Simulation summary

| Compound | Symmetry | System | Theory | Maximum distance from P to its first-shell neighbors [angstrom] | Mean ε_trans [%] |
|---|---|---|---|---|---|
| AlBP2 | Pmn2_1 | +0.8% uniaxial strain parallel to [001] | r²SCAN | 2.085 | -0.102 |